Computed values

Cl on C's site next to interstitial H in 4H-SiC in P63mc (4H polytype, charge 0, Cs symmetry, local vibrational mode: the 2nd highest of 3, a bend or wag of H across its bond to Si) was studied in r²SCAN, where its KE(defect H)/KE(mode) equals 0.94 and its angle of the mode eigenvector to the crystallographic c axis at the defect's hydrogen atom equals 90 degrees. The H-vacancy pair (H_i–V_O) in theta-Al2O3 (charge -1, at a 3-fold site of O, Cs symmetry, local vibrational mode: the 2nd highest of 3) was studied in r²SCAN, where its KE(defect H)/KE(mode) equals 0.96. Within r²SCAN, the vacancy-B pair (V_Si–B_Si) in zinc-blende Si0.5Ge0.5 in No. 216 (an ordered alloy, charge -1, Cs symmetry, local vibrational mode: the highest of 3, mainly a stretch of Ge-B) (remark: another spin is lower in r2SCAN) is found to have a KE(defect B)/KE(mode) of 0.93, a kinetic energy fraction of the mode localized on a Ge neighbor at 2.10 Å from the defect B of 0.04 and a displacement angle θ relative to ⟨100⟩ (defect B) of 26 degrees. The H-Si pair (H_i–Si_Ga) in GaN (charge 0, Cs symmetry, local vibrational mode: the 8th highest of 11, mostly of atoms other than the defect's H and Si, in a phonon gap) was studied in r²SCAN, where its kinetic energy distribution (KED) fraction for the more strongly contributing of 2 N atoms located 1.82 Å from the defect Si equals 0.44, its fractional contribution to the kinetic energy of the mode from one nitrogen atom located 1.94 Å from the defect silicon equals 0.20, its KE(N)/KE(mode) for N at 1.82 Å from defect Si (lower ratio of 2 such atoms) equals 0.14 and its KE(defect Si)/KE(mode) equals 0.05.